Within HSE06, tetragonal TiNb2Al in P42/mmc is found to have a theoretical VBM–CBM gap of 0.00 eV. Within HSE06, Au2HgSiS3Te in Cm (+1.5% biaxial strain in the (001) plane) is found to have a theoretical VBM–CBM gap of 1.01 eV. L11 PtCu in R-3m (at 6 GPa) was studied in HSE06, where its theoretical VBM–CBM gap equals 0.00 eV. trigonal AlSnTe3 in P-31m (under biaxial strain of +2% in the (0001) plane, other dimensions fixed) was studied in r²SCAN, where its theoretical VBM–CBM gap equals 0.54 eV.